formula, symmetry, system, theory, remark, result
AlNi₄Hf, "F4̄3m, #216", -, r²SCAN, -, N(EF) including spin-orbit coupling 0.63 per eV per atom; SOC-corrected cohesive energy 5.13 eV atom⁻¹
Y₂Cs₃I₉, "P6₃/mmc, #194", -, HSE06, -, calculated bandgap 3.44 eV
lead bromapatite (Pb₅P₃O₁₂Br), -, -, r²SCAN, -, energy spacing of the two uppermost valence bands 0.00 eV
Ni₂La₃Si₂, "Immm, #71", -, r²SCAN, "metallic, and in good metals electrons carry most of the heat", bulk modulus divided by modulus of rigidity 2.87; vl 4.09 km/s; S-wave velocity VS 1.99 km/s; average sound velocity 2.24 km/s; Debye characteristic temperature 234 K; minimal lattice thermal conductivity (k_min) 0.55 W/mK
Zr₂HfSc, "R3m, #160", -, r²SCAN, -, per-atom electron population of the occupied Sc(3d) states 1.8; centre of gravity of the occupied Sc 3d states with respect to the Fermi energy -1.05 eV; per-atom electron population of the occupied Hf(5d) states 3.0; centre of gravity of the occupied Hf 5d states with respect to the Fermi energy -1.52 eV; per-atom electron population of the occupied Zr(4d) states 3.1; centre of gravity of the occupied Zr 4d states with respect to the Fermi energy -1.34 eV
Cs2SnTeS2, C2/m, -, r²SCAN+rVV10 shifted to the HSE06 gap, -, index of refraction along b at a wavelength of 589 nm 2.04; n(589 nm) at 51° from the a axis 2.18; refractive index n for 589 nm light polarised at 16° to the c axis 2.45
Ni₃Sr, "Pmmn, #59", -, r²SCAN, -, Sr 4d PDOS at EF (states/eV/Sr atom) 0.18; Ni 3d PDOS at EF (states/eV/Ni atom) 0.73
ZnRu₃, "P6̄m2, #187", 99Ru Mössbauer spectrum, r²SCAN, -, average Mössbauer isomer shift (IS) referenced to ruthenium metal -0.01 mm/s
Au₄Pd₂Mn₃, "P1̄, #2", -, r²SCAN, -, average Bader volume of Mn 11.4 Å³; average Bader volume of Pd 17.0 Å³; average Bader volume of Au 19.4 Å³
CuYPbTe₃, "Cmcm, #63", -, r²SCAN+rVV10, -, EFG Vzz (Pb) -10.4 ×10²¹ V/m²; lead electric field gradient (EFG) asymmetry parameter 0.20; EFG Vzz (Y) -1.98 ×10²¹ V/m²; yttrium electric field gradient (EFG) asymmetry parameter 0.10; EFG Vzz (Cu) 0.77 ×10²¹ V/m²; copper electric field gradient (EFG) asymmetry parameter 0.21
MnNi5P, P4/mmm, -, r²SCAN, -, magnetic moment 0.64 μB/atom
Ga₃Ru₂NiSc₃, "P6̄2m, #189", -, r²SCAN, -, ρλ product along the least favorable axis 19.5 ×10⁻¹⁶ Ω m²
Cs₄P₂Se₉, "C2/c, #15", -, r²SCAN+rVV10, -, bulk modulus divided by modulus of rigidity 2.16; vl 2.39 km/s; S-wave velocity VS 1.28 km/s; average sound velocity 1.43 km/s; Debye characteristic temperature 130 K; minimal lattice thermal conductivity (k_min) 0.26 W/mK
Ca₂AgTlCl₆, "R3, #146", -, r²SCAN+rVV10, -, average Bader volume of Tl 32.3 Å³; average Bader volume of Ag 21.6 Å³; average Bader volume of Ca 13.1 Å³; average Bader volume of Cl 32.2 Å³
OsSc₃C₄, "C2/m, #12", -, r²SCAN, -, electronic DOS at the Fermi energy 0.21 per eV per atom
Ce₂Tl₃KSe₆, "C2/m, #12", -, r²SCAN+rVV10, -, average net Bader charge per K atom 0.79 e; average net Bader charge per Tl atom 0.56 e; average net Bader charge per Ce atom 1.82 e; average net Bader charge per Se atom -1.02 e
AlNi₃Ta₂, "P6₃/mmc, #194", -, r²SCAN, -, T_ord (mean field) 325 K; TCW 324 K; width of the magnon spectrum 610 meV
PtCaSi, "P2₁/c, #14", -, r²SCAN, -, R at λ = 450 nm 49 %; R at λ = 550 nm 50 %; R at λ = 633 nm 55 %; R at λ = 650 nm 55 %
Al₃V₂Ti₂, "Cmmm, #65", -, r²SCAN, -, calculated bandgap 0.00 eV
InY₂P, "R3̄m, #166", -, r²SCAN+rVV10, -, average net Bader charge per Y atom 1.67 e; average net Bader charge per In atom -1.37 e; average net Bader charge per P atom -1.98 e
double perovskite IrMgSm₂O₆, -, -, HSE06, 4f levels left out, calculated bandgap 1.52 eV
HoPrNa₂S₄, "P2/m, #10", -, r²SCAN, -, DOS effective mass md* of the conduction band 0.91 m_e; NC (300 K) 2.2e+19 per cm³; energy separation between the two lowest conduction bands 0.07 eV; effective mass of holes 1.3 m_e; valence-band density-of-states effective mass 2.7 m_e; VB effective density of states at 300 K 1.1e+20 per cm³
PbPdNa₂, "C2/m, #12", -, r²SCAN, -, R at λ = 450 nm 45 %; R at λ = 550 nm 44 %; R at λ = 633 nm 47 %; R at λ = 650 nm 49 %
C₂₀H₂₄N₂O₆S₂, "P1̄, #2", -, r²SCAN+rVV10, -, E_above_hull 187 meV/atom; cohesive energy (E_coh) 4.77 eV atom⁻¹; calculated density 1.54 g/cm^3